{"formula": "substitutional Mo on the Al site near the interface of amorphous Al2O3 on monolayer MoS2", "case": "2.9 Å into the amorphous Al2O3 from interface 1, at a site bonded to 4 O", "xc": "HSE06+D3(BJ)", "remark": "one site in one model; not converged with the cell's size; this method missed its lab check", "E(+2/+1) − E_v, 1L-MoS2 [eV]": 1.51, "depth of the (+2/+1) trap level below the conduction band edge of monolayer MoS2 [eV]": 0.61, "E(+2/+1) − E_V, with E_V of amorphous Al2O3 [eV]": 2.18, "trap depth below the conduction band of amorphous Al2O3, +2/+1 transition [eV]": 3.26}
{"formula": "O vacancy with added N near the interface of amorphous HfO2 on monolayer MoS2", "case": "1.1 Å into the amorphous HfO2 from interface 1", "xc": "r²SCAN+rVV10", "remark": "one site in one model; a metastable level in HSE06; the defect moves or rebonds away from this site; the same calculation in HSE06 missed its lab check", "E(+3/+2) − E_v, 1L-MoS2 [eV]": 0.17}